sodium metasilicate (Cmc21, No. 36) by DFT-PBEsol -> static dielectric constant ε_0 5.5
HfZrCl8 (P2) by PBE+D3(BJ) -> static dielectric constant ε_0 5.9
Al3BP4 (P-43m, No. 215) by DFT-PBEsol (remark: doubtful) -> static dielectric constant ε_0 11.4
Y2Sc2AlN5 (Cm, No. 8) by DFT-PBE (remark: doubtful) -> static dielectric constant ε_0 52.6
Sn2GeSiO8 (Pm, No. 6) by DFT-PBEsol -> static dielectric constant ε_0 13.6
K4Se3S3 (P1, No. 1) by DFT-PBEsol (remark: doubtful) -> static dielectric constant ε_0 8.7
In2Al3P5 (Imm2, No. 44) by DFT-PBEsol -> static dielectric constant ε_0 11.8
Ga3AsP2O12 (C2, No. 5) by DFT-PBEsol -> static dielectric constant ε_0 6.1
Sr2ZnN2 (Fmmm, No. 69) by DFT-PBEsol (remark: doubtful: it relaxed to a cell whose proportions differ from the given one's by over 8%) -> static dielectric constant ε_0 17.4
c-boron phosphide by DFT (LDA) (remark: doubtful) -> static dielectric constant ε_0 9.3; vs experimental value: static permittivity = 11 (cubic, 298 K)
Al4AsP3 (P-43m) by DFT-PBE -> static dielectric constant ε_0 10.7
zirconium trisulfide (P21/m, No. 11) by PBE+D3(BJ) (remark: doubtful) -> static dielectric constant ε_0 11.2
Na6SbPS8 (P-4, No. 81) by DFT-PBE -> static dielectric constant ε_0 11.6
CuAlNCl (P3m1, No. 156) by DFT-PBE -> static dielectric constant ε_0 12.6
spinel cadmium aluminate by DFT-PBE -> static dielectric constant ε_0 10.0
InGaTe5 (I-4) by DFT-PBEsol (remark: doubtful) -> static dielectric constant ε_0 25.4
Na4BrCl3 (Pm-3m) by DFT-PBEsol -> static dielectric constant ε_0 6.5
ScGaYAlN4 (Pm, No. 6) by DFT-PBEsol -> static dielectric constant ε_0 13.2
GaAl4As5 (Imm2) by DFT-PBEsol -> static dielectric constant ε_0 12.3
Mg2SiGeO6 (R3, No. 146) by DFT-PBE -> static dielectric constant ε_0 10.8
Lu2Si4TaNbO16 (P-4m2, No. 115) by DFT-PBEsol -> static dielectric constant ε_0 13.0
KTlCl2 (P4/mmm, No. 123) by DFT-PBE -> static dielectric constant ε_0 14.6
In2SeS (Pmn21, No. 31) by DFT-PBEsol -> static dielectric constant ε_0 20.8
ferroelectric lithium tantalate (R3c, No. 161) by DFT (LDA) -> static dielectric constant ε_0 38.1; vs experimental value: static permittivity = 41